- K$_{3}$Na$_{6}$AsP$_{2}$ in Immm: DFT-PBEsol harmonic average of the effective mass of holes over crystal directions 0.268 m_0, Voigt–Reuss–Hill shear modulus 14.46 GPa, E$_{VRH}$ 36.15 GPa, frequency of the highest optical mode at Γ in the computed cell 208.6 1/cm, E$_{mix}$ (ref. KNa$_{2}$P and KNa$_{2}$As, both Fm-3m) 1.183 meV per atom, ν$_{VRH}$ 0.249
- InGa$_{3}$Al$_{3}$Sb$_{7}$ in R3m: DFT-r2SCAN (remark: doubtful: the gap is so narrow that the bands may be inverted) harmonic average of the effective mass of holes over crystal directions 0.120 m_0
- HfNb$_{2}$WO$_{10}$ in P4mm: DFT (LDA) (remark: doubtful) harmonic average of the effective mass of holes over crystal directions 0.604 m_0
- SrCoO$_{6}$Br in P312: LDA+U harmonic average of the effective mass of holes over crystal directions 2.898 m_0, Voigt–Reuss–Hill shear modulus 60.00 GPa, E$_{VRH}$ 155.7 GPa, elastic stiffness c11 262.4 GPa, elastic stiffness c12 115.0 GPa
- ScInN$_{2}$ in P2/m: TASK harmonic average of the effective mass of holes over crystal directions 0.621 m_0
- CaAc$_{2}$O$_{4}$ in I4/mmm: N12 (remark: doubtful) harmonic average of the effective mass of holes over crystal directions 0.973 m_0
- CdAl$_{4}$Sb$_{4}$Te in R3m: mBEEF harmonic average of the effective mass of holes over crystal directions 0.222 m_0
- Be2Hg2Se3Te in R3m: DFT-HSE06 (remark: doubtful: the gap is so narrow that the bands may be inverted) harmonic average of the effective mass of holes over crystal directions 0.138 m_0
- Rb$_{2}$AgBiCl$_{6}$ in Fm-3m, in the Cs$_{2}$AgBiCl$_{6}$ lattice: DFT (LDA) harmonic average of the effective mass of holes over crystal directions 0.400 m_0
- RbAg2CuS2 in I4/mmm: DFT-r2SCAN harmonic average of the effective mass of holes over crystal directions 0.791 m_0
- Ba$_{5}$Sb$_{2}$OS in P4/mmm: AM05 harmonic average of the effective mass of holes over crystal directions 0.217 m_0, Voigt–Reuss–Hill shear modulus 22.30 GPa, E$_{VRH}$ 55.92 GPa, elastic stiffness c11 73.18 GPa, elastic stiffness c12 19.18 GPa
- Mg2SnGeAs4 in I-4: DFT (LDA) harmonic average of the effective mass of holes over crystal directions 0.125 m_0
- ZrSi2C3 in I-4m2: DFT-r2SCAN (remark: doubtful) harmonic average of the effective mass of holes over crystal directions 0.624 m_0
- ScSb$_{3}$Se$_{4}$S$_{2}$ in Pm: r2SCAN+D3(BJ) harmonic average of the effective mass of holes over crystal directions 0.308 m_0, frequency of the highest optical mode at Γ in the computed cell 287.8 1/cm
- Cs$_{2}$SnTeO$_{6}$ in R3: TASK (remark: doubtful) harmonic average of the effective mass of holes over crystal directions 7.923 m_0
- LiAgS in Cmme: DFT-PBEsol harmonic average of the effective mass of holes over crystal directions 0.460 m_0, Voigt–Reuss–Hill shear modulus 12.66 GPa, E$_{VRH}$ 34.58 GPa, ν$_{VRH}$ 0.366, aggregate compressional wave velocity V$_{P}$ 3.690 km s⁻¹
- Si$_{2}$SeS$_{3}$ in C2: DFT-r2SCAN harmonic average of the effective mass of holes over crystal directions 1.248 m_0, Voigt–Reuss–Hill shear modulus 20.74 GPa, E$_{VRH}$ 50.11 GPa, frequency of the highest optical mode at Γ in the computed cell 538.6 1/cm, E$_{mix}$ (ref. SiS$_{2}$ and SiSe$_{2}$, both I-42d) 5.721 meV per atom, ν$_{VRH}$ 0.208
- Li$_{2}$SiSeS$_{2}$ in Cc: DFT (LDA) (remark: doubtful) harmonic average of the effective mass of holes over crystal directions 1.429 m_0
- RbSc2Cl7 in Cmmm: r2SCAN+D3(BJ)-ATM (remark: doubtful) harmonic average of the effective mass of holes over crystal directions 2.105 m_0
- Sr$_{2}$GeN$_{2}$F$_{2}$ in P-3m1: DFT-PBEsol (remark: doubtful) harmonic average of the effective mass of holes over crystal directions 3.790 m_0
- SnZnSe$_{2}$ in P6$_{3}$mc: rVV10 (remark: doubtful: the gap is so narrow that the bands may be inverted) harmonic average of the effective mass of holes over crystal directions 0.564 m_0
- SrAuH$_{3}$ in R3m: SG4 (remark: doubtful: the gap is so narrow that the bands may be inverted) harmonic average of the effective mass of holes over crystal directions 0.776 m_0
- BaPbSSe in R3m: DFT-PBEsol harmonic average of the effective mass of holes over crystal directions 0.368 m_0, Voigt–Reuss–Hill shear modulus 24.93 GPa, E$_{VRH}$ 63.97 GPa, elastic stiffness c11 79.60 GPa, elastic stiffness c12 27.15 GPa
- BeCdGe$_{2}$As$_{4}$ in I-4: TASK harmonic average of the effective mass of holes over crystal directions 0.164 m_0